Compound; Space group; Theory; Remark; Magnetic moment [μB per atom]
La2Os3Rh; No. 194; LDA; -; 0.0
LiNbTeO6; No. 146; r²SCAN; -; 0.0
Ta2WB2; P4/mbm; r²SCAN; -; 0.0
Mn2Au3; No. 213; r²SCAN; -; 0.0
BeV2F12; No. 4; r2SCAN+U+rVV10; -; 0.0
Cs3InS3; No. 12; r2SCAN+rVV10; -; 0.0
Sc7Pd39BeAlSn8; No. 44; r²SCAN; -; 0.0
La2AlO3N; No. 107; r²SCAN; -; 0.0
CoVO4; No. 12; r2SCAN+U; -; 0.0
Fe3Pd5Al; No. 5; r²SCAN; -; 1.2
matlockite-type strontium fluoride iodide; -; r2SCAN+rVV10; -; 0.0
Ti3Ge2Si; No. 62; r²SCAN; -; 0.0
Lu15AgBi16O48; No. 1; r2SCANh; -; 0.0
Sc2TeSe2; No. 71; r2SCANh; -; 0.0
TaFeSn; No. 216; r²SCAN; -; 0.3
CoNi2B3; No. 63; r²SCAN; -; 0.0
Mg4Zn4P12ON24; No. 8; r2SCAN+rVV10; -; 0.0
Ti3CrC4; R-3m; r²SCAN; -; 0.0
Cs3Ca2Br2Cl5; No. 139; r2SCAN+rVV10; -; 0.0
CsLa4Al2Si8; No. 164; r²SCAN; -; 0.0
Rb2CaInOF5; No. 107; r²SCAN; -; 0.0
Li4ScHf2N5; No. 11; r²SCAN; -; 0.0
Ba12TiO8(O2)6; P-4; r²SCAN; -; 0.0
Hf3TeO8; No. 14; r²SCAN; -; 0.0
Lu2ScSiC; No. 63; r²SCAN; -; 0.0
cobalt mononitride; No. 136; r²SCAN; -; 0.0
MgSn2Te4; No. 166; r2SCAN+rVV10; -; 0.0
Zr3Sn; No. 139; r²SCAN; -; 0.0
ordered CsSn0.5Ge0.5S2; No. 2; r2SCAN+rVV10; -; 0.0
Sc5O7; No. 12; r²SCAN; -; 0.0
Ti3N2F2; No. 166; r²SCAN; the magnetic order is undecided; 0.2
Ru8Al3Ge4Si3; No. 166; r²SCAN; -; 0.0